{"formula": "In6AlAs6Sb", "sg": "R3m", "xc": "DFT-PBEsol", "heat of formation [eV/atom]": -0.2}
{"formula": "Be4CdS5", "sg": "I-4m2", "xc": "hybrid DFT (HSE06)", "remark": "doubtful: it includes the strain energy of another functional's geometry", "heat of formation [eV/atom]": -1.0}
{"formula": "WPt2In", "sg": "No. 123", "xc": "hybrid DFT (HSE06)", "heat of formation [eV/atom]": -0.3}
{"formula": "YTeBr", "sg": "No. 129", "xc": "MS2", "heat of formation [eV/atom]": -1.7}
{"formula": "CaLaS2", "sg": "No. 166", "xc": "SCAN", "remark": "doubtful: it includes the strain energy of another functional's geometry", "heat of formation [eV/atom]": -2.4}
{"formula": "Ta2Nb3W", "sg": "No. 166", "xc": "LAK", "remark": "doubtful: it includes the strain energy of another functional's geometry", "heat of formation [eV/atom]": 0.1}
{"formula": "Mn2FeAl", "sg": "No. 123", "xc": "MACE-MPA-0 (machine-learned potential)", "remark": "doubtful: it relaxed to a cell whose proportions differ from the given one's by over 8%", "heat of formation [eV/atom]": -0.1}
{"formula": "Y2O", "sg": "No. 186", "xc": "MS-PBEl", "heat of formation [eV/atom]": -1.8}
{"formula": "CrSn2", "sg": "No. 139", "xc": "DFT (r2SCAN)", "heat of formation [eV/atom]": 0.6}
{"formula": "V4Ru6ZnIn", "sg": "No. 139", "xc": "DFT (r2SCAN)", "heat of formation [eV/atom]": -0.3}
{"formula": "Tl2CdF4", "sg": "I4/mmm", "xc": "DFT-PBEsol", "heat of formation [eV/atom]": -1.9}
{"formula": "Zr5C2N3", "sg": "P-6m2", "xc": "PET-OMat-S (machine-learned potential)", "heat of formation [eV/atom]": -0.9}
{"formula": "WTaAl2", "sg": "Cmmm", "xc": "r2SCAN+rVV10", "remark": "doubtful: it includes the strain energy of another functional's geometry", "heat of formation [eV/atom]": -0.1}
{"formula": "CaPd2Sb", "sg": "R-3m", "xc": "BEEF-vdW", "heat of formation [eV/atom]": -0.7}
{"formula": "Rb5AgC2O6F2", "sg": "No. 6", "xc": "hybrid DFT (HSE06)", "heat of formation [eV/atom]": -1.8}
{"formula": "MoNbAl2", "sg": "P4/mmm", "xc": "DFT-PBEsol", "heat of formation [eV/atom]": -0.2}